We ran r²SCAN+rVV10 on AgCo2Se4 in C2/m and found that its total magnetic moment per atom is 0.00 μB/atom.
We ran LDA on tetragonal Al2Zn3Zr in P4/mmm, tetragonal and found that its bulk modulus B is 111 GPa.
We ran r²SCAN+rVV10 on triclinic As2GeO7 in P-1, triclinic and found that its energy separation to the next conduction band at the CBM is 2.14 eV, its smallest separation ΔE_min to the next band for near-edge hole states is 0.02 eV, its smallest principal effective mass of holes is 3.24 m_e, its effective hole mass mh* along the direction of largest mass is 21.02 m_e, its splitting between the spin-up and spin-down valence band maxima is 0.00 eV and its splitting between the top two valence bands at the VBM is 0.33 eV.
When a (001)-oriented surface of tetragonal Ir3Na4RuSi4 in P-42m, tetragonal (slab: large) is calculated with r2SCAN, the ΔE_H* (r2SCAN) is -0.59 eV, the CO adsorption energy (r2SCAN) is -0.52 eV and the difference in adsorption energy (H minus CO) at the r2SCAN level is -0.08 eV.
When monoclinic CsSb2V2 in C2/m, monoclinic is calculated with r²SCAN+rVV10 (remark: the magnetic order is undecided), the maximum local magnetic moment is 1.70 μB, the net magnetization is 0.10 T and the absolute DOS spin polarization at EF is 6 %.
We ran r2SCAN on monoclinic B4C5Ta6 in C2/m, monoclinic and found that its decomposition energy ΔEd (compound minus competing phases) is 129 meV atom⁻¹, its cohesive energy (E_coh) is 7.92 eV atom⁻¹ and its total DOS at the Fermi energy is 0.26 per eV per atom.
We ran HSE06 on tetragonal Ag5BiF8 in I-4m2, tetragonal and found that its computed minimum vertical gap between the valence and conduction bands is 3.53 eV.
When orthorhombic thorium pyrophosphate in Cmcm, orthorhombic is calculated with r2SCAN, the modulus of rigidity is 18 GPa and the modulus of elasticity is 45 GPa.